Calculated properties

AlCu2Sc3 [P4/mmm], neutral Al-on-Sc antisite defect (8-fold site), 24-atom supercell, elemental reference states
functional: r²SCAN
formation energy: 0.2 eV